First-principles data

Calculations on sulfur atoms randomly occupying rhodium lattice sites in Rh (Fm-3m, #225) (concentration of 12.0 per 100 host sites) with DFT (PBEsol) (remark: many defects may have changed form on relaxing; not fully relaxed) yield an RMS atomic displacement from lattice sites of 0.29 Å and a max. principal strain vs. ideal crystal of equal volume, any cell, ±2 % points of 0.7 %.
Calculations on rhodium atoms randomly occupying iridium lattice sites in Ir (Fm-3m, #225) (concentration of 25.0 per 100 host sites) with DFT (PBEsol) yield an RMS atomic displacement from lattice sites of 0.01 Å and a max. principal strain vs. ideal crystal of equal volume, any cell, ±2 % points of 0.0 %.